Simulation summary

Y2TaNbO7N (P1, #1), distant pair
functional: PBE0
theoretical electronic gap between occupied and empty levels: 2.602 eV
net spin magnetization integrated over the cell: 2 Bohr magnetons
largest on-site spin moment: 0.588 Bohr magnetons

SrSi2 (P4132), As substituting for Si, 1 in 16
functional: r2SCAN+D3(BJ)
theoretical electronic gap between occupied and empty levels: 0.000 eV

Bi3Te2S (P-3m1, #164)
functional: PBE+D3(BJ)
theoretical electronic gap between occupied and empty levels: 0.000 eV

GeSi3 (P-3m1, #164), substitutional Sb on the Ge site (Sb_{Ge}), substituted fraction x = 1/8
functional: DFT (PBEsol)
theoretical electronic gap between occupied and empty levels: 0.000 eV